DFT results

| formula | case | method | O–B–O valence angle [deg] |
|---|---|---|---|
| gaseous BMe2(hfac)⁺ | doublet, cation of: (hexafluoroacetylacetonato)dimethylborane | ωB97X-D3(BJ) | 111 |